Simulation summary

At the r2SCAN ΔSCF level, the H-F pair (H_i–F_O) in alpha-Al2O3 in R-3c (charge 0, atom: Al with 1 H at 1.73 Å, 5 O at 1.85 to 2.11 Å and 1 F at 2.16 Å, 1.7 Å from the defect) (remark: such values missed their lab check, which had only other elements) shows a ΔBE(Al 2p) vs. defect-free bulk of 0.06 eV, an Al 2p initial-state CLS vs. defect-free bulk of 0.28 eV and a screening contribution to the Al 2p binding-energy shift with respect to the pristine crystal of -0.22 eV. According to PBEsol ΔSCF on r2SCAN geometries, a N vacancy (V_N) in w-AlN (charge +3, atom: Al with 4 N at 1.83 to 2.20 Å and 3 Al at 2.64 Å, 2.6 Å from the defect) (remark: such values missed their lab check, which had only other elements) has a ΔBE(Al 2p) vs. defect-free bulk of 1.69 eV.